DFT results

Q: What does LAK on r²SCAN geometries give for an In atom (bonded to 4 O; 2.72 Å from the defect) at interstitial H (charge -1; as a hydroxyl; nearest metals In at 2.6 Å, Zn at 2.7 Å, In at 2.7 Å, Ga at 3.0 Å and Ga at 3.1 Å) in low-density a-InGaZnO₄ (ρ = 4.75 g/cm³) (remark: such values missed their lab check, which had only other elements; a learned potential made the glass; metals trap two of the electrons, and in HSE06 such forms are almost never as stable as charge +1; the sign means little, as η is near 1)?
A: The indium-115 quadrupolar coupling C_Q is -108 MHz.